Calculated properties

OH on H-terminated Si(111), all top-layer Si dangling bonds capped by H, intact molecule, surface coverage 0.87 nm^-2 by RPBE-D3//r²SCAN+rVV10 (remark: not checked against measurements; a bond of the surface opens) → energy of adsorption, negative when adsorption is favorable -2.01 eV
gas-phase ion-pair formation e⁻ + TaO(OMe)3 → TaO(OMe)2⁺ + OCH3⁻ + e⁻ by ωB97M-V//ωB97X-D3(BJ) (remark: not checked against measurements) → reaction threshold energy from thermochemistry at 0 K 10.75 eV
rutile TiO2, Al-for-Ti substitution (Al_Ti), charge state -1 by r²SCAN (remark: such values missed their lab check, which had only other elements) → mean initial-state Ti 2p binding energy shift of 2 atoms at 2.9 Å from the defect centre, relative to the pristine crystal 0.01 eV, mean initial-state Ti 2p binding energy shift of 3 atoms at 3.5 Å from the defect centre, relative to the pristine crystal -0.05 eV
gaseous AlH(NCO), name: hydrido(isocyanato)aluminium by binary-encounter-Bethe (BEB) theory on Hartree-Fock orbitals with an ωB97M-V threshold (remark: not checked against measurements) → total EI cross section (10 eV) 0.341 Å², total EI cross section (12 eV) 0.656 Å², total EI cross section (15 eV) 1.51 Å², total EI cross section (20 eV) 3.03 Å², total EI cross section (30 eV) 5.33 Å², total EI cross section (50 eV) 7.12 Å²
gaseous InMe2Et⁺, doublet, cation of: ethyldimethylindium by ωB97X-D3(BJ) → zero-point vibrational energy 3.661 eV
glassy InGaZnO4, O atom (bonded to 1 In, 1 Ga and 2 Zn; to 1 In, 1 Ga and 1 Zn without the defect; 3.73 Å from the defect) at an O vacancy holding one H (charge -1; as H on metal; the missing O was bonded to 1 In, 1 Ga and 1 Zn; nearest metals In at 1.8 Å, Zn at 1.9 Å, Ga at 2.1 Å, In at 2.7 Å and In at 3.5 Å) by HSE06 on r²SCAN geometries (remark: such values missed their lab check; a learned potential made the glass; it may ionize in a larger cell; metals trap two of the electrons, and in HSE06 such forms are almost never as stable as charge +1) → ¹⁷O QCC (C_Q) -2.34 MHz
single Au adatom on bare α-quartz SiO2(0001), closed by siloxane bridges by transition-state theory on PBEsol (remark: the same calculation in r2SCAN+rVV10 missed its lab check on barriers; the prefactor is assumed, and may be tenfold off; only a scale, as the barrier is under 3 kT) → Γ_hop per path in the second easiest direction at 25 °C 3.5e+12 s⁻¹, Γ_hop per path in the second easiest direction at 100 °C 4.9e+12 s⁻¹, Γ_hop per path in the second easiest direction at 250 °C 7.8e+12 s⁻¹, Γ_hop per path in the second easiest direction at 400 °C 1.1e+13 s⁻¹
interstitial oxygen in amorphous indium zinc oxide (In:Zn = 5:1), where at net charge 0 the defect is a peroxide dumbbell, its two O ends bound to In at 2.11/2.17 Å and 2.12/2.16 Å respectively by r²SCAN (remark: a learned potential made the glass; not checked against measurements, and a related check on crystals missed; a single hole may be bound too weakly; one site in one model; includes a lasting rearrangement of the glass; a lower form of another sort isn't counted) → (0/−) level's depth below the conduction band minimum -0.16 eV, (−/2−) level's depth below the conduction band minimum 0.92 eV, (0/−) level relative to the valence band maximum 1.19 eV, (−/2−) level relative to the valence band maximum 0.11 eV